formula & space group & system & functional & result \\
\hline
Bi$_{2}$O$_{6}$Se & No. 68 & - & r²SCAN & strongest infrared line 859 cm-1; strongest infrared line's intensity 1208 km/mol; total infrared intensity 8304 km/mol; highest polar longitudinal frequency 924 cm-1 \\
Ta$_{3}$S$_{5}$ & No. 1 & - & r²SCAN & formation energy -1.24 eV/atom \\
SnF4 & I4/mmm & holes & HSE06 + SOC & highest power factor over relaxation time (300 K) 27 ×10¹⁰ W/(m K² s); highest power factor over relaxation time (600 K) 46 ×10¹⁰ W/(m K² s); highest power factor over relaxation time (900 K) 52 ×10¹⁰ W/(m K² s) \\
LaBi2O4F & P4/mmm & - & HSE06 & electronic permittivity 4.56; refractive index 2.13; birefringence 0.060; reflectance below the gap 0.131; electronic polarisability 17.2 Å³ per formula unit \\